At the TM level, the (001) surface of TiPt (Pnma) (8.2 Å film) shows a density of states within about 0.2 eV of the Fermi level of 0.909 states/eV per atom. According to vdW-DF-cx, an Ag1 Al1 La4(110) slab (P4/mmm, tetragonal) (d_slab = 5.4 Å) has a density of states within about 0.2 eV of the Fermi level of 1.193 states/eV per atom. At the rVV10 level, an atomically thin sheet of Fe1 Ni1 Te1 (P-3m1, trigonal) (thickness of 2 layers) shows a density of states within about 0.2 eV of the Fermi level of 0.721 states/eV per atom, a spin polarisation near the Fermi level of -8.59 % and an orbital moment of the most magnetic element of 0.049 μB. According to DFT (PBEsol), a (110)-oriented film of Ca1 Mg3 Sr2 (thickness ≈ 9 Å, indices referred to the ordered cell, Ba substituted for the outermost Ca) has a density of states within about 0.2 eV of the Fermi level of 1.175 states/eV per atom. At the HISS+SOC level, a (10-10)-oriented film of Rh1 Y1 Zn1 (thickness ≈ 12 Å, indices referred to the ordered cell, Pd substituted for the outermost Rh) (remark: doubtful) shows a density of states within about 0.2 eV of the Fermi level of 0.395 states/eV per atom. At the HISS level, an Au1 Co1 Cu4 Sn6(10-10) slab (P-3m1, trigonal) (d_slab = 3.5 Å) shows a density of states within about 0.2 eV of the Fermi level of 0.315 states/eV per atom and a spin polarisation near the Fermi level of 14.63 %. At the r2SCAN+SOC level, an Au1 Ga5 Ti6(001) slab (Immm, orthorhombic) (d_slab = 11.8 Å) shows a density of states within about 0.2 eV of the Fermi level of 0.828 states/eV per atom. According to DFT (PBEsol), a Mo1 Ni1 Ti2(110) slab (P4/mmm, tetragonal) (d_slab = 6.6 Å) has a density of states within about 0.2 eV of the Fermi level of 1.208 states/eV per atom. According to hybrid DFT (HSE06), YRuSn2 (Cmcm) has a density of states within about 0.2 eV of the Fermi level of 0.307 states/eV per atom. According to r2SCAN+rVV10, a Ge1 Ni3 Si1(11-20) slab (P-6m2, hexagonal) (d_slab = 5.7 Å) has a density of states within about 0.2 eV of the Fermi level of 0.541 states/eV per atom. According to hybrid DFT (HSE06), a (001)-oriented film of Cs1 F2 (approx. thickness 11 Å, Cl instead of the outermost F) (remark: doubtful: the average over energy may be far from the value at the Fermi level itself, and can even change the other way) has a density of states within about 0.2 eV of the Fermi level of 1.449 states/eV per atom. At the BEEF-vdW level, a Ni1 P2 W1(10-10) slab (P63/mmc, hexagonal) (d_slab = 14.4 Å) shows a density of states within about 0.2 eV of the Fermi level of 0.446 states/eV per atom. At the DFT (PBEsol) level, the (010) surface of MnIr5 (Cmmm) (22.7 Å film) shows a density of states within about 0.2 eV of the Fermi level of 0.945 states/eV per atom, a spin polarisation near the Fermi level of 20.78 % and a largest spin moment on one atom of 2.269 μB. At the r2SCAN+rVV10 level, a Co1 Ge1 W1(10-10) slab (P-62m, hexagonal) (d_slab = 15.6 Å) shows a density of states within about 0.2 eV of the Fermi level of 0.435 states/eV per atom, a spin polarisation near the Fermi level of 9.96 % and a largest spin moment on one atom of 1.717 μB. According to hybrid DFT (HSE06), a (100)-oriented film of Ag2 Ba1 Ge2 (approx. thickness 9 Å, Au instead of the outermost Ag) (remark: doubtful) has a density of states within about 0.2 eV of the Fermi level of 0.409 states/eV per atom. According to DFT (r2SCAN), the (110) surface of Pt5Pd3 (P4/mmm) (5.9 Å film) (remark: doubtful) has a density of states within about 0.2 eV of the Fermi level of 1.807 states/eV per atom.